First-principles data

* outward diffusion of H at the ferromagnetic Co(0001) surface, the most weakly bound atom of an adsorbed layer of 14.7 H atoms/nm² (7 per cell), with the others left on the surface, from its most stable site up to 2.15 Å deep to that on the surface: r²SCAN+rVV10 on rescaled rev-vdW-DF2 geometries (remark: not checked against measurements; the saddle leads to a state with another adatom moved) overall electronic energy barrier (w/o ZPVE) 0.28 eV
* aminated monoclinic HfO2 (001), bearing 3.8 bridging NH2 per nm² and 3.8 bridging OH per nm², etch step *Hf + *OH + HF(g) + H2O(g) → *Hf-F + H2O(g) + H2O(g) (HF turning OH into H2O, with H2O as the proton's relay), in-plane supercell area: 1.06 nm2: r²SCAN+rVV10 (remark: not checked against measurements; a barrierless path may exist; a higher saddle may lie on the way; other bonds change too; the path doesn't form the gaseous product; the surface is metastable, as it has a lower form) highest overall barrier between any state and a later state, with the desorption step counted 1.67 eV
* InF3 (01-12) surface, ligand transfer F* + SiCl(CH3)3 → Cl* + SiF(CH3)3, which hands Cl to a top In atom (originally bonded to 6 F), in-plane supercell area: 1.17 nm2: rev-vdW-DF2//r²SCAN+rVV10 (remark: r2SCAN+rVV10 missed its lab check on barriers; a more strongly bound state lies off this path) highest overall barrier between any state and a later state, with the desorption step counted 0.45 eV
* Mo(110) with 0.9 I per nm² on its terrace, etch step *MoI + *I → MoI2(g) (the Mo is an adatom, and takes I from the terrace), 1.12 nm² cell: r²SCAN+rVV10 (remark: not checked against measurements; a higher saddle may lie on the way; the open-shell product is less sure) highest overall barrier between any state and a later state, with the desorption step counted 6.81 eV
* inward diffusion of H on ferromagnetic Ni (111), 10.5 H/nm² (5/cell), weakest-bound adatom, surface → subsurface (≤ 2.15 Å deep), most stable site of each, rest on the surface: RPBE on rescaled rev-vdW-DF2 geometries (remark: not checked against measurements) overall electronic energy barrier (w/o ZPVE) 0.76 eV
* hydroxylated monoclinic-phase ZrO2 (001), bridging OH site density 7.5 per nm², reaction O-H* + AlEt3 → O-AlEt2* + C2H6 (first ligand exchange), 1.07 nm² simulation cell: HSE06-D3(BJ)//r²SCAN+rVV10 (remark: r2SCAN+rVV10 missed its lab check on barriers; the path ends above the lowest product, and the step's own rise may be far lower) energetic span δE, max(E_j − E_i) with state j after state i, desorption included 0.37 eV
* bare MgO(100), etch step *Mg + *OH + HCl(g) → *Mg-Cl + H2O(g) (HCl turning OH into H2O; once the site has reacted with 1 HCl), 1.41 nm² cell: HSE06-D3(BJ)//r²SCAN+rVV10 (remark: not checked against measurements; a higher saddle may lie on the way; includes a rearrangement after desorption) maximum energy increase from any state to any later state along the reaction path, counting desorption 1.19 eV
* B diffusion into the Rh(100) surface, 1.7 B atoms/nm², from the lowest-energy site within 2.15 Å below the surface to the lowest-energy site at a depth of 2.15–4.3 Å: RPBE on rescaled rev-vdW-DF2 geometries (remark: not checked against measurements) overall electronic energy barrier (w/o ZPVE) 1.79 eV